zinc blende GaSb (space group F-43m, #216)
functional: rev-vdW-DF2
unit-cell edge length a: 6.178 angstrom
experiment: a = 6.1 Å (cubic)